Simulation summary

Ti (titanium), (11-20) film, t ≈ 9 Å, outermost Ti atoms replaced with Nb by DFT (PBE) → mean NN distance 2.771 Å, vertical height h between the lowest and highest atoms 6.952 Å, distance from a substituent to the closest unsubstituted atom of the slab 2.753 Å